{"formula": "RuIr5(100) slab", "sg": "C2/m, no. 12", "case": "4.4 Å thick film", "xc": "DFT-LDA", "mean distance to the nearest neighbour [Å]": 2.591, "distance between the film's outermost nuclei [Å]": 2.112, "shortest distance between two atoms [Å]": 2.573}
{"formula": "Ag4GeCS6(010) slab", "sg": "Cm, no. 8", "case": "5.9 Å thick film", "xc": "DFT (PBE)", "mean distance to the nearest neighbour [Å]": 2.133, "distance between the film's outermost nuclei [Å]": 3.888, "shortest distance between two atoms [Å]": 1.718}